Calculated properties

Sr2ZnAl3 (Cm)
functional: r2SCAN
elastic modulus c46: 9.9 GPa

Ca7Y (Fm-3m)
functional: r2SCAN
4d-projected electron count per Y site in the occupied bands: 2.3
centre of gravity of the occupied Y 4d states with respect to the Fermi energy: -0.63 eV

ScFeCo2C (P4/mmm)
functional: r2SCAN
mean Bader atomic volume of scandium: 9.9 Å^3
mean Bader atomic volume of iron: 12.3 Å^3
mean Bader atomic volume of cobalt: 12.7 Å^3
mean Bader atomic volume of carbon: 8.8 Å^3

Sr4ZnSn (P-1)
functional: r2SCAN
calculated band gap with SOC: 0.00 eV

Mn2NbV3O12 (Pm)
functional: r2SCAN+U
2p-projected electron count per O site in the occupied bands: 4.8
DOS-weighted average of E − E_VBM over occupied O 2p states: -3.89 eV

RaCoO2Br (Cmcm)
functional: r2SCAN+U
enthalpy of formation: -1.96 eV/atom

Yb2CrH6 (Fm-3m)
functional: r2SCAN
calculated width of the forbidden gap in the insulating spin sub-band: 1.18 eV

La2MgZr (P4/mmm)
functional: r2SCAN
Im ε_inter at ħω = 0.5 eV: 84
Im ε_inter at ħω = 0.75 eV: 60
Im ε_inter at ħω = 1 eV: 49
Im ε_inter at ħω = 1.25 eV: 39
Im ε_inter at ħω = 1.5 eV: 34
Im ε_inter at ħω = 2 eV: 20